DFT results

ordered Ba₀.₅Sr₀.₅ZrO₃ (space group P4/mmm, tetragonal)
functional: optB86b-vdW
calculated E_g (direct): 3.341 eV

HfZrTaO₆ (space group P-3m1, trigonal), P-3m1 order with 33% unlike pairs
functional: PBE
ΔE_f: -3.0 eV per atom

ordered Mg₀.₂₅Cd₀.₂₅Zn₀.₅O (space group Amm2, orthorhombic), +1.5% uniaxial strain along [010]
functional: PBE
lattice constant a: 3.335 Å
unit cell dimension b: 8.114 Å
c lattice constant: 8.347 Å
volumetric mass density: 4.874 g/cm3
average nearest-neighbor distance: 2.016 Å
shortest Cd nearest-neighbour distance: 2.151 Å

B2 ScRu (space group Pm-3m, cubic), +3% uniaxial strain along [110]
functional: r2SCAN
remark: without LO-TO splitting
highest phonon wavenumber at q = 0 (without LO–TO splitting): 219 cm^-1

ordered PbZr₀.₅Hf₀.₅O₃ (space group P4/mmm, tetragonal)
functional: SevenNet-0 (machine-learned potential)
remark: without LO-TO splitting
highest phonon wavenumber at q = 0 (without LO–TO splitting): 737 cm^-1

ScGaAl₂O₆ (space group R3, rhombohedral)
functional: revPBE
calculated energy band gap: 4.1 eV

TiSiO₄ (space group P2, monoclinic), at 5 GPa
functional: r2SCAN
remark: doubtful
harmonic average of the effective mass of holes over crystal directions: 3.046 m₀

anatase HfO₂
functional: WC
total energy relative to the CaF₂-type structure: -12.98 meV atom⁻¹

ordered InSb₀.₇₅As₀.₂₅ (space group P-43m, cubic)
functional: LDA
ΔE_f: -0.1 eV per atom

ZnSiO₃ (space group Imm2, orthorhombic), +2% biaxial strain in the (010) plane
functional: GLLB-SC
calculated E_g (direct): 4.504 eV

Pd2Pt3Ni3 (space group Pmmm)
functional: EAM (force field)
mean atomic volume: 13 A^3/atom

MnGa₂O₄ (space group Fd-3m, cubic)
functional: revPBE
max. atomic spin moment m_s: 4.464 μB
measured: ordered moment = 3.6 μB (spinel, for Mn, Mn2+ on tetrahedral A sites, neutron diffraction)